Computed values

When Sr8Sb4OH2 in No. 139 is calculated with DFT (PBEsol) (remark: doubtful), the mean electron effective mass is 0.20 m_e.